Within r²SCAN, TlSrPb3V3O12 (space group P-1, triclinic) is found to have a shear modulus of 19 GPa and a Young's modulus of 47 GPa.
Within r2SCAN+rVV10, yttrium arsenide (space group P63/mmc, hexagonal) is found to have a shear modulus of 17 GPa and a Young's modulus of 48 GPa.
Within r2SCAN+rVV10, NiTh2N3 (space group Immm, orthorhombic) is found to have a shear modulus of 102 GPa and a Young's modulus of 264 GPa.
LiSi2BO6 (space group C2) was studied in r²SCAN, where its shear modulus equals 58 GPa and its Young's modulus equals 130 GPa.